formula; space group; case; theory; result
Ba4F20Mo5O10Pb; P1; -; DFT-HSE06; calculated SOC-corrected band gap 4.71 eV
Bi2O4Pb; Cmcm; -; optB86b-vdW; volume 17.8 Å³/atom
Ba5NaRbSc4Sn4; I4mm; -; r2SCAN+rVV10; "ρ_calc 4.04 g/cc; energy relative to competing phases 54 meV per atom; cohesive energy per atom 3.47 eV per atom; N(EF) 0.50 per eV per atom"
Na2Cd3GeO6; C2/m; -; DFT-r2SCAN; calculated Eg 1.27 eV
Ca2AgTaO6; P21/m; (12-1) surface; DFT-r2SCAN; VBM depth below vacuum 6.97 eV
Ba3Cu2ScInO5Te2; I4mm; -; DFT-HSE06; "calculated direct gap Eg^dir 0.98 eV; calculated SOC-corrected band gap 0.76 eV; ρ_calc 6.48 g/cc; energy relative to competing phases 6 meV per atom"
Cu2HfI6; P2_1/c; (101) facet; r2SCAN+rVV10; E_surf 0.21 J m-2
O7Sb2Sr2 weberite; -; -; DFT-r2SCAN; formation energy -2.33 eV per atom